Within DFT (LDA), a sheet of alpha-TiNBr in Pmmn (1 layer) is found to have an electron affinity of 5.9 eV. Within HSE06@PBE, the (11-20) surface of MgZn2Te3 in P3m1 (8.7 Å film) is found to have an electron affinity of 3.1 eV. Within DFT-PBE, the (11-20) surface plane of MgZnSe2 in R3m, #160 (8.3 Å thick film) is found to have an electron affinity of 3.7 eV. Within DFT-PBE, the (110) surface plane of CdZnSb4 in F222, #22 (4.6 Å thick film) is found to have an electron affinity of 3.9 eV. A 2D slab of InSb2Se4Br in C2/m, #12 (number of layers: 1) was studied in PBE+D3(BJ), where its electron affinity equals 4.4 eV. Within PBE+D3, a 2D slab of Bi2Te2S in R-3m, #166 (number of layers: 1) is found to have an electron affinity of 4.4 eV. The (010) surface plane of In2AlSb2As in Imm2, #44 (13.3 Å thick film) was studied in DFT-PBEsol, where its electron affinity equals 4.1 eV. The (110) surface plane of B2 KCl in Pm-3m, #221 (10.8 Å thick film) was studied in HSE06@PBE, where its electron affinity equals 1.1 eV. As measured, KCl (Fm-3m) has an electron affinity of 0.4 eV. The (11-20) surface plane of Al2PAs in P3m1, #156 (7.9 Å thick film) was studied in PBE+D2, where its electron affinity equals 3.8 eV. Within PBEsol+D3(BJ), the (11-20) surface plane of 2H-InAs (10.7 Å thick film) is found to have an electron affinity of 4.2 eV. In the lab, InAs (cubic, F-43m) shows an electron affinity of 4.9 eV. Within DFT-PBE, the (010) surface plane of SiGeO4 in Cmmm, #65 (15.5 Å thick film) is found to have an electron affinity of 5.6 eV. The (100) surface plane of HfZrO4 in Pmmn, #59 (5.4 Å thick film) was studied in PBE0@PBE, where its electron affinity equals 1.2 eV. Within HSE06@PBE, the (11-20) surface plane of Zn2SSe in R3m, #160 (7.8 Å thick film) is found to have an electron affinity of 3.3 eV. A (110)-oriented film of Cs2PtBr6 (around 8 Å in thickness, indices relative to the ordered structure's axes) was studied in DFT-PBE, where its electron affinity equals 4.7 eV. Within DFT (LDA), the (010) surface plane of Li2GaAlO4 in C2/m, #12 (5.8 Å thick film) is found to have an electron affinity of 3.5 eV. The (010) surface plane of BaNCSCl in P21/m, #11 (6.9 Å thick film) was studied in optB86b-vdW, where its electron affinity equals 1.9 eV.